Computed values

At the PET-MAD-S 1.6 (machine-learned potential) level, ZrSnSi8C10 [R3m] (remark: without LO-TO splitting) shows a highest optical phonon frequency at Γ of 916 cm⁻¹. According to r2SCAN meta-GGA, Hf2ZrTiSe8 [I-4] has a reciprocal of the direction-averaged inverse hole effective mass of 0.398 mₑ.